crystal  space group  case  functional  remark  result
barium yttrium ruthenium oxide Ba₂YRuO₆  Fm3̄m, #225  substitutional Ca on the Y site (Ca_Y), 1 in 4  SevenNet-0 (machine-learned potential)  -  substitutional energy 2.25 eV
sodium copper oxide NaCuO₂  Cmcm, #63  neutral vacancy on the O sublattice (V_O), 32-atom cell, from the pure elements  MS2  doubtful: it includes the strain energy of another functional's geometry  formation energy 2.40 eV
InGaSbP  Cm  -  DFT-PBE  doubtful: it includes the strain energy of another functional's geometry  formation energy referenced to the P3m1 phases of InGaSb₂ and InGaP₂ 6.595 meV/atom
MgZnSSe  P3m1  (11-20) surface, 4.0 Å film  SevenNet-0 (machine-learned potential)  -  surface energy σ 0.34 J/m^2
hafnium titanium oxide Hf₃Ti₃O  Cm, #8  -  LAK  -  density of states within about 0.4 eV of the Fermi energy 0.663 states/eV per atom
InLiO  -  (110) film, about 9 Å thick (on the ordered crystal's own axes), with Ag for the outermost In  DFT-PBE  -  mean NN distance 2.039 Å; geometric thickness (center to center of the outermost atoms) 7.307 Å; shortest interatomic distance between a substituted site and the remainder of the film 2.259 Å
V2MnFe  P4/mmm  (110) surface, 6.0 Å film  MACE-MPA-0 (machine-learned potential)  -  surface energy σ 2.56 J/m^2
indium gallium aluminum nitride In₃Ga₂AlN₆  P3m1, #156  substitutional O on the N site (O_N) (site 5 of 6), 1 in 24  DFT-PBE  -  a 3.377 Å; lattice constant c 16.69 Å; mean distance between the dopant and its 4 nearest neighbours 2.145 Å; per-atom volume change ΔV/V_0 0.363 %